Computed values

When Ca4MnFe3O10 in P21/c is calculated with r²SCAN+U and HSE06, the electronic permittivity is 4.34, the ionic permittivity is 11.3, the refractive index is 2.08, the birefringence is 0.063, the reflectance below the gap is 0.123 and the electronic polarisability is 28.0 Å³ per formula unit.

We ran r²SCAN+U and HSE06 on SnMoO4 in I41md and found that its electronic permittivity is 6.30, its ionic permittivity is 11.2, its refractive index is 2.51, its birefringence is 0.160, its reflectance below the gap is 0.185 and its electronic polarisability is 10.8 Å³ per formula unit.

When Sr2CaAs2 in Ibam is calculated with hybrid DFT (HSE06), the electronic permittivity is 6.86, the refractive index is 2.62, the birefringence is 0.131, the reflectance below the gap is 0.200 and the electronic polarisability is 25.1 Å³ per formula unit.

When SrMnTi(PO4)3 in Cc is calculated with r²SCAN+U and HSE06, the electronic permittivity is 3.20, the refractive index is 1.79, the birefringence is 0.055, the reflectance below the gap is 0.080, the electronic polarisability is 23.7 Å³ per formula unit and the highest polar longitudinal frequency is 1245 cm-1.